Calculated properties

Zr8Bi [Cmcm, no. 63] | DFT (r2SCAN) | net spin moment: 0.00 μ_B/atom
CaRu2Ge2 [I4/mmm, no. 139] | DFT (r2SCAN) | net spin moment: 0.00 μ_B/atom
Fe13Ti7O30 [P1, no. 1] | DFT (r2SCAN) | net spin moment: 0.00 μ_B/atom
A15 Cr3Si | DFT (PBEsol) | net spin moment: 0.00 μ_B/atom
La3Rh2 [R-3, no. 148] | DFT (r2SCAN) (remark: the magnetic order is undecided) | net spin moment: 0.04 μ_B/atom
FeIn(BO3)2 [R-3, no. 148] | r2SCAN+U | net spin moment: 0.00 μ_B/atom
Rh2InSi [Pnma, no. 62] | DFT (r2SCAN) | net spin moment: 0.00 μ_B/atom
AlZrN2 [R-3m] | DFT (r2SCAN) | net spin moment: 0.00 μ_B/atom